Calculated properties

TM run on monoclinic PtPdS₄ (space group P2₁/c) (remark: doubtful: it includes the strain energy of another functional's geometry) finished: formation energy = -0.29 eV per atom
LDA run on tetragonal MnZn₃Te₄ (space group P-42m), +1.6% (110) biaxial strain finished: largest spin moment on one atom = 4.674 μB